## Am3N4Y in Cmmm, orthorhombic
r²SCAN results
Y–N nearest-neighbor distance: 2.47 Å
Am–N nearest-neighbor distance: 2.48 Å

## OSi2Sr2Y2 in I4/mmm, tetragonal
r²SCAN results
Y–O nearest-neighbor distance: 2.32 Å
Sr–O nearest-neighbor distance: 2.89 Å
Y–Si nearest-neighbor distance: 3.07 Å

## O3PrRh in Pnma, orthorhombic
r²SCAN results
Rh–O nearest-neighbor distance: 2.05 Å
Pr–O nearest-neighbor distance: 2.35 Å

## Al8Cu4U in I4/mmm, tetragonal
r²SCAN results
first-neighbor distance r(Cu–Cu): 2.54 Å
Cu–Al nearest-neighbor distance: 2.55 Å
first-neighbor distance r(Al–Al): 2.68 Å
U–Al nearest-neighbor distance: 3.05 Å

## Br4Cl3Cs3Ge2 in Imm2, orthorhombic
r2SCAN+rVV10 results
Ge–Br nearest-neighbor distance: 2.59 Å
Ge–Cl nearest-neighbor distance: 2.63 Å
Cs–Br nearest-neighbor distance: 3.59 Å

## CeCuGeH in P-3m1, trigonal
r²SCAN results
Cu–H nearest-neighbor distance: 1.66 Å
Ce–H nearest-neighbor distance: 2.43 Å
Cu–Ge nearest-neighbor distance: 2.43 Å
Ce–Ge nearest-neighbor distance: 3.05 Å

## kamchatkite ClCu3KO9S2 in Pnma, orthorhombic
r²SCAN results
S–O nearest-neighbor distance: 1.46 Å
Cu–O nearest-neighbor distance: 1.92 Å
Cu–Cl nearest-neighbor distance: 2.33 Å
K–O nearest-neighbor distance: 2.78 Å

## C2CsO6Pr in P-1, triclinic
r²SCAN results
C–O nearest-neighbor distance: 1.27 Å
Pr–O nearest-neighbor distance: 2.42 Å
Cs–O nearest-neighbor distance: 2.99 Å

## Ba4HoPt3O12 in C2/m
r²SCAN results
Pt–O nearest-neighbor distance: 1.97 Å
Ho–O nearest-neighbor distance: 2.19 Å
Ba–O nearest-neighbor distance: 2.74 Å

## As2GeLa4Te in P2/m, monoclinic
r2SCAN+rVV10 results
La–As nearest-neighbor distance: 3.04 Å
La–Ge nearest-neighbor distance: 3.12 Å
La–Te nearest-neighbor distance: 3.21 Å

## Rb2LaNpSe4 in P2/m
r2SCAN+rVV10 results
Np–Se nearest-neighbor distance: 2.97 Å
La–Se nearest-neighbor distance: 3.02 Å
Rb–Se nearest-neighbor distance: 3.43 Å

## ordered Hg0.5Cd0.5I in R3m, rhombohedral
r2SCAN+rVV10 results
Cd–I nearest-neighbor distance: 2.99 Å
Hg–I nearest-neighbor distance: 3.86 Å

## C17H11Cl2CuN3 in P-1, triclinic
r2SCAN+rVV10 results
C–H nearest-neighbor distance: 1.08 Å
C–N nearest-neighbor distance: 1.32 Å
first-neighbor distance r(C–C): 1.37 Å
Cu–N nearest-neighbor distance: 1.94 Å
Cu–Cl nearest-neighbor distance: 2.26 Å

## Ag5Ca3 in P-62m, hexagonal
r²SCAN results
first-neighbor distance r(Ag–Ag): 2.85 Å
Ca–Ag nearest-neighbor distance: 3.11 Å

## C14H10CdN6S2 in P-1
r2SCAN+rVV10 results
C–H nearest-neighbor distance: 1.08 Å
C–N nearest-neighbor distance: 1.17 Å
first-neighbor distance r(C–C): 1.38 Å
C–S nearest-neighbor distance: 1.64 Å
Cd–N nearest-neighbor distance: 2.30 Å

## Cu8O3P8Y6 in C222, orthorhombic
r²SCAN results
Y–O nearest-neighbor distance: 2.18 Å
first-neighbor distance r(P–P): 2.27 Å
Cu–P nearest-neighbor distance: 2.34 Å
Y–P nearest-neighbor distance: 2.94 Å

## AuSr2Zn in Amm2, orthorhombic
r²SCAN results
Au–Zn nearest-neighbor distance: 2.68 Å
Sr–Zn nearest-neighbor distance: 3.27 Å
Sr–Au nearest-neighbor distance: 3.30 Å

## Ca3Cu2Ge4 in C2/m, monoclinic
r²SCAN results
Cu–Ge nearest-neighbor distance: 2.33 Å
Ca–Cu nearest-neighbor distance: 3.17 Å
Ca–Ge nearest-neighbor distance: 3.18 Å

## Ba7Fe6S14 in C2/c, monoclinic
r2SCAN+rVV10 results
Fe–S nearest-neighbor distance: 2.23 Å
Ba–S nearest-neighbor distance: 3.02 Å

## Br6LiRbZr in P-31c, trigonal
r2SCAN+rVV10 results
Zr–Br nearest-neighbor distance: 2.63 Å
Li–Br nearest-neighbor distance: 2.71 Å
Rb–Br nearest-neighbor distance: 3.37 Å

## Cu2SiSnY2 in P-6m2, hexagonal
r²SCAN results
Cu–Si nearest-neighbor distance: 2.48 Å
Cu–Sn nearest-neighbor distance: 2.48 Å
Y–Cu nearest-neighbor distance: 3.07 Å

## Ga3Mg2Pd4 in C2/m, monoclinic
r²SCAN results
Pd–Ga nearest-neighbor distance: 2.52 Å
Mg–Pd nearest-neighbor distance: 2.68 Å

## Ba6IrPt2 in R-3
r²SCAN results
Ba–Ir nearest-neighbor distance: 3.07 Å
Ba–Pt nearest-neighbor distance: 3.14 Å

## La7Y5 in C2/m, monoclinic
r²SCAN results
La–Y nearest-neighbor distance: 3.64 Å
first-neighbor distance r(Y–Y): 3.64 Å
first-neighbor distance r(La–La): 3.66 Å